Q: What does PBEsol on HSE06 geometries give for a La atom occupying an Al lattice site paired with interstitial Cu in sapphire (Al₂O₃) (charge 0, spin 1/2, about C1 symmetry, nucleus: Al with 6 O at 1.77 to 2.11 Å, 4.08 Å from the atom with the most spin) (remark: this charge is never the stable one)?
A: The quadrupole coupling eQVzz/h of ²⁷Al is -14.8 MHz and the net spin on the atom (in its Voronoi cell) is 0.007 electrons.

Task: estimate the DD-PBE0 on HSE06 geometries result for a Sr atom occupying an Al lattice site in 2H-AlN (charge 0, spin 1/2, about Cs symmetry, nucleus: Al with 4 N at 1.86 to 1.93 Å, 1.93 Å from the atom with the most spin).
Answer: quadrupole coupling eQVzz/h of ²⁷Al 9.31 MHz and net spin on the atom (in its Voronoi cell) 0.000 electrons